Calculated properties

quartz (silicon(IV) oxide) in P3221, carbon–magnesium complex (C_{Si}–Mg_{Si}), most stable configuration of each charge state
functional: DFT-HSE06
remark: not checked against measurements
trap level E_t − E_v (2-/1-): 3.43 eV

Cd1 Mg3 Te4 in P-43m, rhodium on the cadmium site, atomically ordered alloy
functional: DD-RSH-CAM
remark: spin-orbit coupling matters here, and is left out; less sure for a partly filled d or f shell
trap level E_t − E_v (0/1+): 0.20 eV
trap depth E_c − E_t (0/1+): 3.15 eV
trap level E_t − E_v (1-/0): 2.00 eV
trap depth E_c − E_t (1-/0): 1.35 eV

wurtzite AlN in P63mc, Tc on Al's site, net spin 2 μB at charge +2 and 1 μB at charge +1
functional: DFT-r2SCAN
remark: this method missed its lab check
trap level E_t − E_v (1+/2+): 1.51 eV
trap depth E_c − E_t (1+/2+): 3.40 eV

Al1 As8 Ga7 in F-43m, zirconium on the aluminum site, atomically ordered alloy
functional: DFT-HSE06
remark: spin-orbit coupling matters here, and is left out; less sure for a partly filled d or f shell; this method missed its lab check
trap level E_t − E_v (0/1+): 1.10 eV
trap depth E_c − E_t (0/1+): 0.38 eV

wurtzite zinc monoxide in P63mc, osmium on the zinc site, total magnetic moment 2 μB for q = +2 and 3 μB for q = +1, metastable configuration at q = +2
functional: HISS
remark: the spin is unsure; this method missed its lab check
trap level E_t − E_v (1+/2+): 2.47 eV
trap depth E_c − E_t (1+/2+): 0.99 eV

4H-carborundum, sulfur–nitrogen complex (S_{C}–N_{i}), h configuration on the C sublattice, M(q = 0) = 1 μ_B, M(q = -1) = 0 μ_B, with the q = -1 state metastable
functional: DFT-r2SCAN
remark: one charge is never the lowest (negative U); one charge would lose its carrier to a band; this method missed its lab check
trap level E_t − E_v (1-/0): 2.69 eV
trap depth E_c − E_t (1-/0): -0.08 eV

hafnium zirconate in Pc, vacancy–hydrogen complex (Vac_{O}–H_{i}), on the O sublattice with 1 Hf and 2 Zr neighbours, average bond length 2.11 Å, total magnetization 0 μB for q = -1 and 1 μB for q = -2, in a metastable structure at q = -1
functional: DD-r2SCAN
trap level E_t − E_v (2-/1-): 5.42 eV
trap depth E_c − E_t (2-/1-): 0.91 eV

silicon carbodiimide nitride in Aea2, ruthenium on the silicon site
functional: r2SCAN with HSE06 band edges
remark: less sure for a partly filled d or f shell; the carriers may be the host's own; a charge may not be stable; the host's gap may be too narrow
trap level E_t − E_v (2-/1-): 4.49 eV
trap depth E_c − E_t (2-/1-): 1.28 eV

monoclinic hafnium(IV) oxide, vacancy–hydrogen complex (Vac_{O}–H_{i}), on O bonded to 3 Hf at 2.08 Å on average, magnetization 1 μB per cell at charge +2 and 0 μB per cell at charge +1, not the lowest-energy form at charge +1
functional: DFT-r2SCAN
remark: one charge is never the lowest (negative U); the pair isn't bound at some charges; this method missed its lab check
trap level E_t − E_v (1+/2+): 3.26 eV
trap depth E_c − E_t (1+/2+): 1.33 eV

inverse spinel dizinc stannate in P4122, palladium on the tin site
functional: DFT-HSE06
remark: less sure for a partly filled d or f shell; a charge may not be stable; the carriers may be the host's own; the host's gap may be too narrow
trap level E_t − E_v (1+/2+): 0.19 eV
trap depth E_c − E_t (1+/2+): 3.12 eV

hexagonal La2O3 in P-3m1, interstitial Ta
functional: DD-RSH-CAM
remark: a lower state may be missing; spin-orbit coupling matters here, and is left out; less sure for a partly filled d or f shell; r2SCAN misplaces the host's 4f levels; the host's gap may be too wide; this method missed its lab check
trap level E_t − E_v (0/1+): 5.04 eV
trap depth E_c − E_t (0/1+): 1.19 eV

hexagonal gallium mononitride, calcium–vacancy complex (Ca_{Ga}–Vac_{Ga}), spin-polarized, total moment 2 μB at charge state +2 and 1 μB at charge state +1
functional: DFT-HSE06
remark: the same atoms are lower as another defect
trap level E_t − E_v (1+/2+): 0.41 eV
trap depth E_c − E_t (1+/2+): 2.80 eV

baddeleyite (zirconium(IV) oxide), palladium on the zirconium site, total magnetic moment 2 μB for q = +2 and 1 μB for q = +1, metastable configuration at q = +1
functional: DFT-HSE06
remark: the same atoms are lower as another defect; the host itself traps this carrier about as well
trap level E_t − E_v (1+/2+): 0.43 eV
trap depth E_c − E_t (1+/2+): 4.86 eV

InAlP2 in P-4m2, W on In's site
functional: r2SCAN with HSE06 band edges
remark: spin-orbit coupling matters here, and is left out; less sure for a partly filled d or f shell
trap level E_t − E_v (0/1+): 1.41 eV
trap depth E_c − E_t (0/1+): 0.86 eV
trap level E_t − E_v (1-/0): 1.88 eV
trap depth E_c − E_t (1-/0): 0.39 eV

rhombohedral barium metatitanate, nickel on the barium site
functional: DD-RSH-CAM
remark: less sure for a partly filled d or f shell; the carriers may be the host's own; a charge may not be stable; this method missed its lab check
trap level E_t − E_v (2-/0): 4.52 eV
trap depth E_c − E_t (2-/0): 0.67 eV

oxygen interstitial defect in a-In-Zn-O, In/Zn = 5/1, site where the defect resides as a peroxide in charge state 0, first O coordinated by Zn (2.02 Å), Zn (2.04 Å), In (2.26 Å), second O by In (2.14 Å), In (2.15 Å)
functional: DFT-r2SCAN
remark: a learned potential made the glass; not checked against measurements, and a related check on crystals missed; one site in one model; includes a lasting rearrangement of the glass; in a larger cell the conduction band may take its electrons
trap level E_t − E_v (2-/0): 0.51 eV